Ga4P2AsSb (space group Cm), (010) surface, 6.0 Å film / HSE06@PBE / ionization energy 5.40 eV
InGaBiI (space group #186), (10-10) slab, 13.2 Å film / GGA-PBE / ionization energy 4.81 eV
Ga2AlAs3 (space group #44), (010) slab, 12.2 Å film / PBE0@PBE / ionization energy 5.83 eV
ordered Ge0.8Si0.2 (space group #12), (100) slab, 11.5 Å film, hydrogen-capped / GGA-PBEsol / ionization energy 4.57 eV
ordered SnS0.5Se1.5 (space group #164), atomically thin sheet, 2 layers / RPBE+D3 / ionization energy 5.96 eV
2H-GeC, (10-10) slab, 11.3 Å film, hydrogen-capped / PBE+D3(BJ) / ionization energy 4.40 eV
rutile GeO2 (space group #136), (101) slab, 4.8 Å film / HSE06@PBE / ionization energy 9.54 eV
AlBr3 (space group #12), atomically thin sheet, 1 layer / PBE+D4 / ionization energy 7.01 eV
monoclinic Ga2O3, (100) slab, 6.1 Å film / RPBE / ionization energy 6.94 eV
CaMg2Bi2 (space group P-3m1), (0001) surface, 7.6 Å film / r²SCAN / ionization energy 4.01 eV
Ga2AlNP2 (space group #156), (11-20) slab, 7.3 Å film / WC / ionization energy 5.44 eV
MgZnO2 (space group Pmn21), (100) surface, 4.9 Å film / GGA-PBEsol / ionization energy 5.69 eV
AlBNSb (space group #160), (11-20) slab, 6.8 Å film / LDA / ionization energy 4.53 eV
SnPtS2Se2 (space group #6), atomically thin sheet, 1 layer / HSE06@PBE (remark: doubtful) / ionization energy 5.92 eV
Ag2GeO3 (space group #59), (100) slab, 7.6 Å film / r²SCAN / ionization energy 5.43 eV
ordered Al0.25Ga0.75Te0.5Se0.5, atomically thin sheet / vdW-DF2 (remark: doubtful) / ionization energy 5.09 eV